First-principles data

Formula; Symmetry; Method; Result
La2AlI2; P-3m1; r²SCAN; "calculated density 4.75 g/cc; energy relative to competing phases 135 meV atom⁻¹; cohesive energy per atom 3.88 eV/atom; electronic density of states at the Fermi level N(EF) 0.40 per eV per atom"
CaHgTi2O6; Pmc21; r²SCAN; "calculated density 6.30 g/cc; energy relative to competing phases 30 meV atom⁻¹; cohesive energy per atom 5.67 eV/atom"
Mg6Zr2Zn; I4/mmm; r2SCAN+rVV10; "calculated density 3.43 g/cc; energy relative to competing phases 32 meV atom⁻¹; cohesive energy per atom 2.76 eV/atom; electronic density of states at the Fermi level N(EF) 0.56 per eV per atom"
LiFeAs; I-4m2; r²SCAN; "calculated density 4.66 g/cc; energy relative to competing phases 201 meV atom⁻¹; cohesive energy per atom 3.33 eV/atom; electronic density of states at the Fermi level N(EF) 0.42 per eV per atom"
Ga4Zr3O12; P4/nbm; r²SCAN; "calculated density 5.29 g/cc; energy relative to competing phases 85 meV atom⁻¹; cohesive energy per atom 6.05 eV/atom"
Ta2W3Si10; C2/m; r²SCAN; "calculated density 9.59 g/cc; energy relative to competing phases 57 meV atom⁻¹; cohesive energy per atom 6.08 eV/atom; electronic density of states at the Fermi level N(EF) 0.24 per eV per atom"
Zn2HfTiN4; Pc; r²SCAN; "calculated density 7.54 g/cc; cohesive energy per atom 5.23 eV/atom"
ScCuSi2As4; I-4; r²SCAN; "calculated density 4.32 g/cc; energy relative to competing phases 161 meV atom⁻¹; cohesive energy per atom 3.90 eV/atom"
KGa2VO6; I41/a; r2SCAN+U; "calculated density 3.24 g/cc; energy relative to competing phases 67 meV atom⁻¹"
LiTaIr2; Fm-3m; r²SCAN; "calculated density 16.62 g/cc; energy relative to competing phases -134 meV atom⁻¹; cohesive energy per atom 6.62 eV/atom; electronic density of states at the Fermi level N(EF) 0.05 per eV per atom"
TiNb2Se; P4/nmm; r²SCAN; "calculated density 6.87 g/cc; energy relative to competing phases 16 meV atom⁻¹; cohesive energy per atom 5.66 eV/atom; electronic density of states at the Fermi level N(EF) 0.73 per eV per atom"
Bi6TeO12; R-3; r²SCAN; "calculated density 8.79 g/cc; energy relative to competing phases 12 meV atom⁻¹; cohesive energy per atom 3.91 eV/atom"